Computed values

Task: estimate the r2SCAN+U result for Ca₂TaMoO₆ [P2₁/c].
Answer: average electron effective mass 0.97 m₀